First-principles data

Experimentally, SiC (6H, 15R and 3C mixture) has a Poisson's ratio of 0.165 (ceramic, hot-pressed, mixed polytypes). Experimentally, SiC (hexagonal, P63mc) has a Knoop hardness of 2400 kgf/mm², or 23.54 GPa. Experimentally, SiC (phase not stated) has a longitudinal speed of sound of 13.06 km/s and a transverse speed of sound of 7485 m/s (ceramic). We ran LDA on 2H-SiC (P63mc) and found that its elastic tensor component C33 is 577.3 GPa, its elastic tensor component C44 is 161.2 GPa, its Poisson's ratio (Hill) is 0.165, its Vickers hardness (empirical model) is 29.95 GPa, its longitudinal sound speed in the polycrystalline material is 12.23 km/s and its shear sound speed (polycrystalline) is 7.751 km/s. We ran GFN1-xTB (tight binding) on Si4GeSn3 (P2) and found that its volume per atom is 25 Å^3/atom. We ran PBEsol on tungsten mononitride (No. 186) and found that its Debye temperature from elastic wave velocities is 342.0 K. When NaGaS2 (No. 187) (on the lattice of InGaS2) is calculated with PBE+D3(BJ) (remark: without LO-TO splitting), the top zone-centre optical mode is 310 cm⁻¹. We ran LAK on Ga4Al2N5P (No. 156) (+2.4% biaxial strain in the (0001) plane) and found that its calculated band-gap energy is 0.0 eV. We ran PBE on Nb2CN (No. 74) (-0.5% uniaxial strain along [100]) and found that its mean density of states in a window of roughly ±0.4 eV centred on EF is 0.430 states/eV per atom, its energy relative to the unstrained structure is 0.242 meV per atom and its applied uniaxial stress (σ > 0 for tension) is -2.446 GPa. When ordered CdS0.5Se0.5 (No. 160) is calculated with PBEsol, the elastic tensor component C33 is 89.71 GPa and the elastic tensor component C44 is 13.94 GPa. We ran LDA on ZrV (No. 65) (remark: doubtful) and found that its magnetization M is 0.0 μB per atom.